## adsorbed NH<sub>2</sub> on the (111) surface of iridium, in-plane cell area 1.03 nm²
RPBE//rev-vdW-DF2 results
E<sub>form</sub> per adsorbate (mean, 1.0 nm⁻², reference states NH<sub>3</sub>(g), H<sub>2</sub>(g)): 0.08 eV
E<sub>form</sub> per adsorbate (mean, 3.9 nm⁻², reference states NH<sub>3</sub>(g), H<sub>2</sub>(g)): 0.21 eV
E<sub>form</sub> per adsorbate (mean, 5.8 nm⁻², reference states NH<sub>3</sub>(g), H<sub>2</sub>(g)): 0.32 eV
E<sub>form</sub> per adsorbate (mean, 7.8 nm⁻², reference states NH<sub>3</sub>(g), H<sub>2</sub>(g)): 0.41 eV
E<sub>form</sub> per adsorbate (mean, 9.7 nm⁻², reference states NH<sub>3</sub>(g), H<sub>2</sub>(g)): 0.50 eV
E<sub>form</sub> per adsorbate (mean, 11.6 nm⁻², reference states NH<sub>3</sub>(g), H<sub>2</sub>(g)): 0.57 eV